Simulation summary

compound & system & method & remark & result \\
\hline
CH3CCHC(CH3)O adsorbate on NiAl(100), Al-terminated & - & optB88-vdW//rev-vdW-DF2 & the same calculation in rev-vdW-DF2 missed its lab check & ΔE_form with CH4, H2O and H2 gases as the energy reference 2.37 eV \\
CH3CHOH adsorbed on an Ir(111) slab already carrying 2.5 Me-amd per nm² & 1.61 nm² cell, Me-amd: N,N'-dimethylacetamidinate & RPBE//rev-vdW-DF2 & the same calculation in rev-vdW-DF2 missed its lab check on clean surfaces & ΔE_form with CH4, H2O and H2 gases as the energy reference 2.87 eV \\
B(ads) on Mo(110) predosed with B to 24.0 atoms per nm² & 1.75 nm² cell & RPBE//rev-vdW-DF2 & the same calculation in rev-vdW-DF2 missed its lab check on clean surfaces; the search may have missed a lower arrangement of the layer & reaction energy of formation from gaseous BH3 and gaseous H2 -1.80 eV \\
H interstitial defect in the vicinity of the orthorhombic Hf0.5Zr0.5O2(100)/a-Al2O3 interface & 0.2 Å into the orthorhombic Hf0.5Zr0.5O2 from interface 2, bonded to 1 O at charge +1, bonded to 1 Al at charge -1, Fermi level at the VBM of orthorhombic Hf0.5Zr0.5O2, against H2 molecules & r2SCAN & one site in one model; its depth differs with its charge; not checked against measurements & defect formation energy in charge state -1 3.75 eV \\
atomic O adsorbed on Ru/Si-terminated CsCl-type RuSi(110) precovered with 6.2 CO per nm² & 0.97 nm² cell & optB88-vdW//rev-vdW-DF2 & the same calculation in rev-vdW-DF2 missed its lab check on clean surfaces & reaction energy of formation from gaseous H2O and gaseous H2 -0.49 eV; adsorption energy difference from the bare surface (positive if weaker) -0.16 eV \\
Zr(cyclo[CCHCHCHCH])CpCl2 adsorbed on Si-terminated ZrSi2(021) (axes c < a < b) & - & RPBE//rev-vdW-DF2 & the same calculation in rev-vdW-DF2 missed its lab check & formation energy w.r.t. Zr(s) + CH4(g) + HCl(g) + H2(g) 8.69 eV \\
CH2NH2 adsorbed on Al/Cu-terminated η2-CuAl(001) (axes b < c < a) & - & r2SCAN+rVV10//rev-vdW-DF2 & the same calculation in rev-vdW-DF2 missed its lab check & ΔE_form with CH4, NH3 and H2 gases as the energy reference -0.12 eV \\
W on Hf's site near the interface of amorphous HfO2 on monolayer WSe2 & 1.8 Å into the amorphous HfO2 from interface 1, at a site bonded to 5 O, Fermi level at the VBM of monolayer WSe2, against bcc W and hcp Hf & HSE06+D3(BJ) & one site in one model; a hybrid's energy for a metal is a doubtful reference; not checked against measurements & defect formation energy in charge state 0 6.09 eV \\